r²SCAN on HSE06 geometries gives Hg on the Ga site in beta-gallium oxide (charge +1, spin 1, on the Ga site with 6 O at a mean 2.00 Å, about Cs symmetry, nucleus: Ga with 4 O at 1.82 to 1.86 Å, 3.39 Å from the atom with the most spin, mean of 2 alike) (remark: the isotropic part lacks core polarization; in a test radical the isotropic part was over 25% off the all-electron value) a ⁶⁹Ga isotropic hyperfine coupling of -19.3 MHz and an axial hyperfine coupling constant b of ⁶⁹Ga (with A∥ = a + 2b) of 0.92 MHz. DD-PBE0 on HSE06 geometries gives Fe on the Ga site paired with Be on the Ga site in alpha-gallium nitride (charge 0, spin 3, about C1 symmetry, nucleus: Ga with 4 N at 1.95 Å, 3.17 Å from the atom with the most spin) (remark: a state with opposed spins is lower; not HSE06's ground state; the isotropic part lacks core polarization) a ⁶⁹Ga isotropic hyperfine coupling of 5.85 MHz and an axial hyperfine coupling constant b of ⁶⁹Ga (with A∥ = a + 2b) of 0.89 MHz.